crystal & symmetry & system & method & computed band gap [eV] \\
\hline
Sc2 Se1 & Pnma & (100) slab, d_slab = 14.4 Å & HSE12 & 0.0 \\